an intermediate of the gas-phase ligand exchange PtH(CH3)(cod) + SiH4 → PtH2(cod) + SiH3CH3, singlet, whose only reacting bonds are the old Pt-C and the new Pt-H; cod: 1,5-cyclooctadiene
functional: PBE0-D3(BJ)//ωB97X-D3(BJ)
remark: not checked against measurements
H − H(separated reactants) at 298 K: -17.0 kJ/mol

reactant complex of the gas-phase ligand exchange MoO2(acac)2 + Al(CH3)3 → MoO2(acac)(CH3) + Al(acac)(CH3)2, singlet; acac: acetylacetonate
functional: PW6B95-D3(BJ)//ωB97X-D3(BJ) (ωB97X-V for some structures)
remark: not checked against measurements
H − H(separated reactants) at 298 K: -104.9 kJ/mol

reactant-complex minimum on the gas-phase potential energy surface for the protolysis ReF6 + (CH3)2NNH2 → Re(CH3N(CH3)NH)F5 + HF, total electron spin 1/2
functional: PW6B95-D3(BJ)//ωB97X-D3(BJ)
remark: not checked against measurements; strong spin-orbit coupling is left out
H − H(separated reactants) at 298 K: -75.9 kJ/mol

the reactant complex of the gas-phase ligand exchange ReCl5 + BH3 → ReHCl4 + BH2Cl, triplet
functional: PW6B95-D3(BJ)//ωB97X-D3(BJ)
remark: not checked against measurements; strong spin-orbit coupling is left out
H − H(separated reactants) at 298 K: -28.8 kJ/mol

product-side complex on the gas-phase ligand-exchange pathway from In(CH3)F2 + Al(CH3)3 to In(CH3)2F + Al(CH3)2F, singlet state
functional: r²SCAN-D4//ωB97X-D3(BJ)
remark: not checked against measurements
H − H(separated reactants) at 298 K: -326.7 kJ/mol

pre-reactive complex for the protonolysis reaction Zr(NH2)Cl3 + NH3 → Zr(NH2)2Cl2 + HCl in the gas phase, singlet state
functional: r²SCAN-D4//ωB97X-D3(BJ)
remark: not checked against measurements
H − H(separated reactants) at 298 K: -84.1 kJ/mol

intermediate of the gas-phase ligand exchange Ir(acac)(cod) + AlI3 → Ir(cod)I + Al(acac)I2, singlet, with both the old and the new bonds; acac: acetylacetonate, cod: 1,5-cyclooctadiene
functional: PW6B95-D3(BJ)//ωB97X-D3(BJ)
remark: not checked against measurements
H − H(separated reactants) at 298 K: -145.6 kJ/mol

reactant complex of the gas-phase oxidative addition MoHCp(CO)2 + CH3OH → MoH2(CH3O)Cp(CO)2, singlet state
functional: ωB97M-V//ωB97X-D3(BJ)
remark: not checked against measurements
H − H(separated reactants) at 298 K: -94.8 kJ/mol